crystal	space group	functional	volume [Å^3/atom]
Ir-Pt-Co-Al compound IrPt₂CoAl₄	Cmmm	r2SCAN	13.4